{"formula": "HfO₂/In-terminated InP(001)", "case": "P atom (bonded to 3 In at 2.51 to 2.54 Å; 2.0 Å into the InP from the interface) in a stack", "xc": "HSE06", "remark": "one small model of the interface", "intrinsic-atomic-orbital (IAO) charge of P (ground state) [e]": -0.38}
{"formula": "Al2O3 on In-terminated InP(001)", "case": "P atom (bonded to 4 In at 2.52 to 2.65 Å; 2.0 Å into the InP from the interface) in a stack", "xc": "HSE06", "remark": "one small model of the interface", "intrinsic-atomic-orbital (IAO) charge of P (ground state) [e]": -0.35}